crystal, functional, remark, result
"cubic InP(111)A with a hexagonal WSe2(0001) overlayer, coincidence cell 3", r²SCAN+rVV10, -, work of separation 0.373 J/m²; shortest distance across 3.30 Å; interface dipole -0.266 eV
hexagonal WC(11-20) with a cubic Mo3Ge(110) overlayer, r²SCAN+rVV10, -, work of separation 5.45 J/m²; shortest distance across 1.95 Å; contact potential -0.825 eV
cubic Ir2P(111) with a hexagonal TaS2(0001) overlayer, r²SCAN+rVV10, -, work of separation 1.64 J/m²; shortest distance across 2.33 Å; contact potential 1.11 eV
Fm-3m Ag(111) on P63mc ZnS(0001)A [4H polytype], r²SCAN+rVV10, this method failed a lab check: work of separation, work of separation 0.895 J/m²
cubic SrO(100) with a tetragonal PtS(101) overlayer, r²SCAN+rVV10, -, work of separation 1.25 J/m²; shortest distance across 2.18 Å; interface dipole 2.65 eV
"tetragonal Ga2Te5(101) with a cubic HfRu(100) overlayer, coincidence cell 2", r²SCAN+rVV10, this method failed a lab check: work of separation, work of separation 2.94 J/m²
"Fm-3m Al(110) on Fm-3m Li2Se(110), fit 3", r²SCAN+rVV10, this method failed a lab check: work of separation, work of separation 0.527 J/m²
"tetragonal ZrO2(001) with a cubic CuI(110) overlayer, coincidence cell 2", r²SCAN+rVV10, -, work of separation 0.276 J/m²; shortest distance across 1.96 Å; interface dipole 0.0948 eV
trigonal BaMg2Sb2(0001) with a W(111) (Pm-3n) overlayer, r²SCAN+rVV10, this method failed a lab check: work of separation, work of separation 2.49 J/m²
rhombohedral TlBiTe2(10-14) with a cubic TiN(100) overlayer, r²SCAN+rVV10, this method failed a lab check: work of separation, work of separation 0.753 J/m²
monoclinic ZrO2(110) with a hexagonal Mg(0001) overlayer, r²SCAN+rVV10, this method failed a lab check: work of separation, work of separation 1.12 J/m²
orthorhombic Ba2ZnBi2(010) with an orthorhombic CaMnO3(010) overlayer, r²SCAN+rVV10, -, work of separation 1.75 J/m²; shortest distance across 2.49 Å; interface dipole 3.40 eV
orthorhombic SiSe2(110) with a cubic Cu(100) overlayer, r²SCAN+rVV10, this method failed a lab check: work of separation, work of separation 0.549 J/m²
Fm-3m Pt(111) on P63/mmc Pm(0001), r²SCAN+rVV10, -, work of separation 4.79 J/m²; shortest distance across 2.65 Å; contact potential 2.53 eV
hexagonal MoSe2(0001) with a rhombohedral RbDyS2(10-14) overlayer, r²SCAN+rVV10, -, work of separation 0.335 J/m²; shortest distance across 3.48 Å; interface dipole -0.385 eV
hexagonal Sc2O2S(0001) with a cubic NaI(100) overlayer, r²SCAN+rVV10, -, work of separation 0.252 J/m²; shortest distance across 2.61 Å; interface dipole 0.297 eV
orthorhombic La3TaO7(001) with a cubic ZnS(110) overlayer, r²SCAN+rVV10, -, work of separation 1.09 J/m²; shortest distance across 1.98 Å; interface dipole 2.03 eV
cubic Cu2O(110) with a cubic IrAs3(110) overlayer, r²SCAN+rVV10, -, work of separation 1.71 J/m²; shortest distance across 2.21 Å; interface dipole -0.130 eV
"monoclinic Cu2GeSe3(010) with an orthorhombic YScO3(001) overlayer, coincidence cell 2", r²SCAN+rVV10, -, work of separation 1.26 J/m²; shortest distance across 1.83 Å; interface dipole -0.970 eV
cubic MgO(100) with an orthorhombic NdRhO3(001) overlayer, r²SCAN+rVV10, -, work of separation 0.908 J/m²; shortest distance across 2.04 Å; interface dipole 0.180 eV
P-6m2 NbN(10-11) on R-3m Bi2Te3(0001), r²SCAN+rVV10, this method failed a lab check: work of separation, work of separation 1.80 J/m²
cubic Lu2Ti2O7(100) with a cubic TbTe(100) overlayer, r²SCAN+rVV10, this method failed a lab check: work of separation, work of separation 1.49 J/m²
Cmcm Hf3AlN(021) on I-43d Y2C3(110), r²SCAN+rVV10, -, work of separation 2.72 J/m²; shortest distance across 1.98 Å; contact potential 1.48 eV
R-3m Bi4Se3(0001) on P-3m1 MgCl2(0001), r²SCAN+rVV10, this method failed a lab check: work of separation, work of separation 0.176 J/m²